GaN, In at the Ga position adjacent to a N vacancy defect (In_Ga–v_N), net magnetization 0 μB (q = +3), 1 μB (q = +2) by HISS (remark: such barriers missed their lab check, and real ones can be far lower) => Marcus-theory energy barrier to electron capture, initial charge +3 1.93 eV, ΔEb for hole capture, q = +2 (classical, from potential energy curves along the configuration coordinate) 0.05 eV, non-radiative hole-capture barrier by Marcus theory, starting from charge state +2 0.06 eV